DFT results

gaseous BMe2(OPh) (name: dimethyl(phenoxy)borane) was studied in ωB97X-D3(BJ), where its distance between the central B atom and a coordinating C atom equals 1.573 Å, its boron–oxygen distance equals 1.377 Å, its θ(C–B–C) equals 124 deg, its smallest C–B–O bond angle equals 116 deg and its widest C–B–O angle equals 120 deg.